Calculated properties

According to HISS, V_Si near the interface of ZrO2/SiO2 on Si(001) (7.2 Å into the Si from interface 1, the upper (001) face of Si against SiO2, at a site bonded to 4 Si) (remark: one site in one model; a nearby site is lower; a lower state of another sort isn't counted; the defect moves or rebonds away from this site; not converged with the cell's size; the same calculation in HSE06 missed its lab check) has a Hubbard U of the defect level, U_eff, with q = -1 as the middle charge state of 0.65 eV.